Formula & Symmetry & System & Functional & Remark & Result \\
\hline
SnHfSrPbO6 & No. 47 & at 12 GPa & PBE & - & hole effective mass mh* harmonically averaged over directions 0.597 m_e \\
monoclinic WO3 & No. 14 & under biaxial strain of +1% in the (001) plane & PBEsol & doubtful & hole effective mass mh* harmonically averaged over directions 1.738 m_e \\
GaAl4As5 & Cm & -3% uniaxial strain along [001] & PBEsol & - & hole effective mass mh* harmonically averaged over directions 0.212 m_e; strain energy Es 8.157 meV per atom; uniaxial stress (+ tensile, − compressive) -3.746 GPa \\
B2NP & No. 187 & - & r2SCAN+rVV10 & - & hole effective mass mh* harmonically averaged over directions 0.118 m_e \\
magnesium tin oxide Mg5Sn2O7 & No. 12 & - & r²SCAN & doubtful & hole effective mass mh* harmonically averaged over directions 1.028 m_e \\
Ga3Al5As8 & P3m1 & - & LDA & - & hole effective mass mh* harmonically averaged over directions 0.199 m_e \\
CSi3O8 & C2/m & - & PBEsol & - & hole effective mass mh* harmonically averaged over directions 1.445 m_e \\
ordered Sn0.5Ge0.5S & No. 26 & - & rev-vdW-DF2 & - & hole effective mass mh* harmonically averaged over directions 0.782 m_e \\